When CdSc2InN [P4/mmm] is calculated with N12 (remark: without LO-TO splitting), the top zone-centre optical mode is 396 cm-1.
When Li2BaMg2Ga2 [R-3m] (on the lattice of Li2BaMg2Si2) is calculated with r2SCAN, the basal-plane resistivity due to electron-phonon scattering at 300 K is 33.08 μΩ·cm, the e-ph resistivity at 300 K (I ∥ c) is 96.77 μΩ·cm, the electron-phonon coupling strength λ is 0.665 and the mean free path of electrons at 300 K is 4.412 nm.
We ran PBEsol on ordered Cs1.5K0.5LiP [Pm] (remark: doubtful) and found that its mean clamped-ion dielectric constant is 6.476 and its direction-averaged n(0) is 2.545.
When Cd2Zn3S2Se3 [R3m] (+1% biaxial strain in the (11-20) plane) is calculated with r2SCAN (remark: without LO-TO splitting), the top zone-centre optical mode is 318 cm-1.